First-principles data

- Fm-3m YB12(110)/F-43m NiMnSb(110): r2SCAN+rVV10 ideal work of separation 2.98 J m⁻², minimum interfacial distance 2.07 Å, CPD 0.97 eV
- interface of InP with Al0.8125Ga0.1875P0.25Sb0.75 grown on InP(001): HSE06 + spin-orbit coupling ΔE_c (Al0.8125Ga0.1875P0.25Sb0.75 relative to InP) 0.595 eV, ΔE_v (InP relative to Al0.8125Ga0.1875P0.25Sb0.75) -0.718 eV, computed E_g(InP) 1.384 eV, computed E_g(Al0.8125Ga0.1875P0.25Sb0.75) 1.261 eV
- Al replacing Si at the interface between Si(111) and SiO2, graded interface structure, 1.95×10¹⁴ cm⁻²: r²SCAN (remark: a nearly equal site gives another shift; a lone dopant may differ; an idealized interface; this method failed its lab check) segregation energy from bulk Si -0.98 eV, ΔV_dopant (electron energy, SiO2 − Si) 0.47 eV
- interface of In0.25Ga0.75As0.0625P0.9375 with AlxGa1−xAs (x = 0.75) grown on Al0.75Ga0.25As(110): HSE06 + spin-orbit coupling ΔE_c (Al0.75Ga0.25As relative to In0.25Ga0.75As0.0625P0.9375) 0.096 eV, ΔE_v (In0.25Ga0.75As0.0625P0.9375 relative to Al0.75Ga0.25As) 0.059 eV, computed E_g(In0.25Ga0.75As0.0625P0.9375) 1.821 eV, computed E_g(Al0.75Ga0.25As) 1.975 eV
- ScNi2/AlN(0001) Schottky contact: r²SCAN interface energy 1.69 J m⁻²
- a-ZrO2 covered by Ba3Ti: r2SCAN with HSE06 band edges (remark: a learned potential made the glass; doubtful) Schottky barrier to the valence band 4.377 eV
- InBi on AlSb(001): r2SCAN with HSE06 band edges (remark: this method failed its lab check) Schottky barrier to the conduction band 1.38 eV, Schottky barrier to the valence band 0.20 eV
- I4/mcm CoSn2(101)/F-43m InAs(110): r2SCAN+rVV10 minimum interfacial distance 2.37 Å, interfacial dipole energy 0.07 eV
- R-3m GeSb2Te4(0001) on I4/mmm Sr4As2O(101): r2SCAN+rVV10 ideal work of separation 0.61 J m⁻², minimum interfacial distance 2.65 Å, interfacial dipole energy 1.70 eV
- P6_3/mmc Hf(10-10) on top of P4_2/mmc PtS(110): r2SCAN+rVV10 with HSE06 band edges (remark: this method failed a lab check: a barrier's change between two metals on one substrate) Schottky barrier to the conduction band 0.44 eV, Schottky barrier to the valence band 1.13 eV
- I-4 ZnIn2Se4(100)/Fm-3m CaSe(100): r2SCAN+rVV10 ideal work of separation 0.27 J m⁻², minimum interfacial distance 3.10 Å, interfacial dipole energy 0.25 eV
- Fd-3m TiW(100) [bcc (100)]/Cmc2_1 Mg2PN3(100): r2SCAN+rVV10 (remark: this method failed a lab check: work of separation) ideal work of separation 2.24 J m⁻²
- Fd-3m YIr2(111)/C2/m Pt3Si(110): r2SCAN+rVV10 ideal work of separation 4.42 J m⁻², minimum interfacial distance 2.36 Å, CPD -1.68 eV
- Sb in place of Ge or Si at the interface of PtSi(110) on Si0.5Ge0.5(111), 1.25×10¹⁴ per cm²: r²SCAN (remark: the Fermi level reaches a band edge; a lone dopant may differ; an idealized interface; this method failed its lab check) change in the conduction-band Schottky barrier with dopant segregation (doped − undoped) -0.07 eV
- Sc3Si5 on InAlP2(110): r2SCAN with HSE06 band edges (remark: this method failed a lab check: a barrier's change between two contacts on one III–V crystal; this method failed a lab check: a barrier's change between two nitrides or other such compounds on Si or Ge) Schottky barrier to the conduction band 0.81 eV, Schottky barrier to the valence band 1.42 eV
- F-43m InAs(110)/I-42d AgGaTe2(110): r2SCAN+rVV10 work of separation W_sep 1.04 J m⁻², minimum distance across the interface 2.44 Å, dipole at the interface -0.12 eV
- Fm-3m TbAs(100)/P-4m2 HgCdTe2(001) [zincblende (100)]: r2SCAN+rVV10 minimum interfacial distance 2.72 Å, interfacial dipole energy -0.49 eV
- P3_121 AlAsO4(01-12)/Pmc2_1 ScAlN2(110) [wurtzite (10-10)]: r2SCAN+rVV10 ideal work of separation 2.23 J m⁻², minimum interfacial distance 1.75 Å, interfacial dipole energy 0.69 eV
- BeCu/β-Ga2O3(100) Schottky contact: r²SCAN interface energy -2.28 J m⁻²
- P2_13 CoSi(100)/Fd-3m TiW(100) [bcc (100)]: r2SCAN+rVV10 ideal work of separation 4.62 J m⁻², minimum interfacial distance 2.44 Å, CPD 0.79 eV
- NbRh3/N-terminated diamond(001) Schottky contact: r2SCAN with HSE06 band edges (remark: this method failed its lab check) Schottky barrier to the conduction band 3.39 eV, Schottky barrier to the valence band 1.91 eV
- P6_3/mmc Ho(10-10) on top of Pna2_1 MgGeN2(010): r2SCAN+rVV10 with HSE06 band edges (remark: this method failed a lab check: a barrier's change between two metals on one substrate; 4f levels left out) Schottky barrier to the conduction band 1.16 eV, Schottky barrier to the valence band 3.01 eV
- interface of AlAs with InxAl1−xP (x = 0.8125) grown on AlAs0.875Sb0.125(001): HSE06 + spin-orbit coupling ΔE_c (In0.8125Al0.1875P relative to AlAs) -0.055 eV, ΔE_v (AlAs relative to In0.8125Al0.1875P) 0.009 eV, computed E_g(AlAs) 1.898 eV, computed E_g(In0.8125Al0.1875P) 1.852 eV
- a-HfO2 covered by crystalline Zr3AlN4: r²SCAN (remark: a learned potential made the glass; this method failed its lab check) effective work function (EWF) 4.916 eV
- a-ZrO2 covered by largely disordered AlTl: r²SCAN (remark: a learned potential made the glass; this method failed its lab check) effective work function (EWF) 3.410 eV
- the interface of NiGe(010) on Ge(001): HSE06 (remark: an idealized interface; the same calculation in r2SCAN failed its lab check) electron SBH 0.64 eV, p-type SBH 0.11 eV
- R-3m ScAlCO(01-12)/Fm-3m NaH(100): r2SCAN+rVV10 ideal work of separation 0.97 J m⁻², minimum interfacial distance 1.76 Å, interfacial dipole energy 1.12 eV
- P-3m1 Ge2Sb2Te5(0001)/R-3c TeO3(01-12): r2SCAN+rVV10 ideal work of separation 1.12 J m⁻², minimum interfacial distance 1.96 Å, interfacial dipole energy -4.13 eV
- P-3m1 BaMg2As2(0001) grown on P-31m InSiTe3(0001): r2SCAN+rVV10 with HSE06 band edges ΔE_v (BaMg2As2 relative to InSiTe3) 0.56 eV, ΔE_c (BaMg2As2 relative to InSiTe3) 1.26 eV
- a-Al2O3 covered by crystalline Hf3NbC4, interfacial oxygen 2 nm⁻²: r²SCAN (remark: a learned potential made the glass) separated-electrode WF 5.381 eV, unrelaxed work of adhesion 3.343 J m⁻²
- Cmcm TiSi2(010)/F-43m ZnTe(110): r2SCAN+rVV10 (remark: this method failed a lab check: work of separation) ideal work of separation 1.23 J m⁻²
- Cm B4C(010) on Fm-3m LuN(100): r2SCAN+rVV10 with HSE06 band edges ΔE_v (B4C relative to LuN) -0.22 eV, ΔE_c (B4C relative to LuN) 2.50 eV